When the (010) facet of Ti₂HfN₂ (Immm) (d_slab = 8.2 Å) is calculated with r2SCAN+SOC, the electronic DOS in a window of about ±0.2 eV centered on the Fermi energy is 0.508 states/eV per atom.
When the (100) facet of BiSnIn (I4mm) (d_slab = 9.0 Å) is calculated with r2SCAN, the calculated energy gap is 0.00 eV.
When AlMg₂NaS₄ (I4̄2m) is calculated with HSE06, the calculated energy gap is 4.46 eV.
We ran r2SCAN+D3(BJ) on a neutral vacancy on the Sc sublattice (V_Sc) (site 2 of 2) in AlSc₄Y₂N₇ (R3̄m) (supercell of 42 atoms) and found that its calculated widest DOS gap near the Fermi level EF is 0.624 eV and its calculated HOMO-LUMO energy gap ΔEHL is 0.000 eV.
When a Ga-on-Al substitution (Ga_Al) in Al₂Ti₃Hf (P3̄m1) (sublattice concentration 1/12) is calculated with optPBE-vdW (remark: doubtful: it includes the strain energy of another functional's geometry), the substitution energy is -0.18 eV.
When a neutral vacancy on the Ta sublattice (V_Ta) in Ta₂NbTi₂C₅ (R3̄m) (supercell of 40 atoms) is calculated with PBEsol, the electronic DOS in a window of about ±0.4 eV centered on the Fermi energy is 0.280 states/eV per atom.
We ran PBEsol on the (100) surface of Ag4In5 (C2/m) (10.0 Å film) (remark: doubtful) and found that its electronic DOS in a window of about ±0.2 eV centered on the Fermi energy is 0.388 states/eV per atom.
When the (101̄0) facet of Sn₆Cu₄AuCo (P3̄m1) (d_slab = 7.1 Å) is calculated with HISS (remark: doubtful: it includes the strain energy of another functional's geometry), the E_surf is 0.98 J/m2.
We ran PET-OMat-S (machine-learned potential) on a neutral native Se interstitial (Seᵢ) in LiH₃Se₂O₆ (P1) (72-atom supercell, referenced to the pure elements) and found that its defect formation energy is 2.20 eV.
When Pd substituting for Ni in 2H-BaNiO3 (P63/mmc) (1 in 6) is calculated with HSE06, the calculated widest DOS gap near the Fermi level EF is 3.171 eV and the calculated HOMO-LUMO energy gap ΔEHL is 3.171 eV.
When the (100) facet of VTlCs₂Se₄ (I4̄2m) (d_slab = 12.7 Å) is calculated with r2SCAN+D3(BJ), the electron affinity χ is 3.79 eV.
We ran PBE0 on stannite-type SnHgCu₂Te₄ and found that its calculated widest DOS gap near the Fermi level EF is 0.937 eV and its calculated HOMO-LUMO energy gap ΔEHL is 0.937 eV.
When Ni₅PdCo (R3m) is calculated with PBEsol, the atomic volume is 11.1 Å^3/atom.
We ran HSE06 on GeS2 (I-42d) and found that its calculated widest DOS gap near the Fermi level EF is 3.700 eV and its calculated HOMO-LUMO energy gap ΔEHL is 3.700 eV. In the lab, GeS2 (phase not stated) shows a band gap of 3.4 eV.
We ran HSE06 on a Cu-on-Ta substitution (Cu_Ta) (12-fold site) in Ta₃B₂ (P4/mbm) (8.33% Cu doping) and found that its electronic DOS in a window of about ±0.4 eV centered on the Fermi energy is 0.236 states/eV per atom.
We ran HSE06 on a neutral vacancy on the Ti sublattice (V_Ti) (site 2 of 2) in Ti₃C₂O (C2/m) (36-atom supercell, referenced to the pure elements) (remark: doubtful: it includes the strain energy of another functional's geometry) and found that its defect formation energy is 4.92 eV.
We ran PET-OMat-S (machine-learned potential) on Ni₄Ba₄SiGe₇ (Cm) and found that its bulk modulus B is 63 GPa.
We ran r2SCAN on a neutral P antisite on the Cu site (P_Cu) in copper thiophosphate (P4̄3m) (supercell of 32 atoms) and found that its mean radial displacement of the defect's first coordination shell (positive outward) is -0.115 Å and its maximum displacement of a host atom from its unrelaxed position is 1.027 Å.
When a neutral Ga vacancy (next to 2 As and 2 Sb) in InGa3As3Sb (Amm2) (32-atom cell, from the pure elements) is calculated with PBEsol (remark: doubtful), the defect formation energy is 2.27 eV.
When Zn₂TeSe (Pmc2₁) is calculated with r2SCAN, the formation energy is -0.68 eV atom⁻¹.
We ran PBEsol on AuPtCa₂ (Amm2) and found that its atomic volume is 23.2 Å^3/atom.
When Ru₃P₂ (P3̄m1) is calculated with TPSS, the electronic DOS in a window of about ±0.4 eV centered on the Fermi energy is 0.560 states/eV per atom.
We ran HSE06 on the (010) surface of Hf2ZrIn3 (Cmmm) (19.7 Å film) and found that its work function is 3.94 eV.
We ran PBEsol on a Sr-on-La substitution (Sr_La) in Ga₅PdLa (P4/mmm) (sublattice concentration 1/4) and found that its substitution energy is 1.06 eV.